Calculated properties

Task: estimate the PBE0-D3(BJ) result for the gas-phase reaction Mg(OEt)2 → Mg(OH)(OEt) + C2H4 (remark: not checked against measurements).
Answer: activation enthalpy at 298 K (one step) 251.1 kJ/mol and activation entropy at 298 K and 1 bar (one step) 3 J/(mol K)

Q: What does LC-ωPBE give for an As dangling-bond centre with one As, one Ga and one In neighbour near the interface of Al₂O₃ and As-terminated In₀.₅Ga₀.₅As(001) (1.4 Å into the In0.5Ga0.5As from interface 2, the lower As-terminated (001) face of In0.5Ga0.5As against Al2O3, total charge 0, reaction: among the atoms of As• + HF, a step that breaks As-H and forms As-H) (remark: one path at one site in one model; the dangling bond's spin starts on another atom; the products have a lower arrangement; not checked against measurements)?
A: The energy of the final state relative to the neutral dangling bond alone and HF in the gas is -1.66 eV.

Q: What does DFT-PBEsol give for polar orthorhombic (Pca21) ZrO₂ with Gd on 6.25% of the cation sites and Nb on 6.25% of the cation sites (unstressed, one Zr₂₈Gd₂Nb₂O₆₄ special quasi-random structure, single-domain, long axis labelled 1, positive 3 along the polarization relative to the fluorite parent phase) (remark: not checked against measurements)?
A: The elastic constant C44 is 78 GPa, the elastic constant C55 is 79 GPa and the elastic constant C66 is 115 GPa.

Task: estimate the harmonic transition-state theory on rev-vdW-DF2 result for the reaction Mo(CH2CHCH2)Cp(CO)* → MoCp(CO)* + CH2CHCH2* on Mo(321) (remark: this method missed its lab check on barriers).
Answer: log10 of the forward rate constant in s⁻¹ (200 °C) 8.4, log10 of the forward rate constant in s⁻¹ (300 °C) 9.3, log10 of the forward rate constant in s⁻¹ (400 °C) 9.9 and log10 of the backward rate constant in s⁻¹ (300 °C, per site at unit coverages) 3.4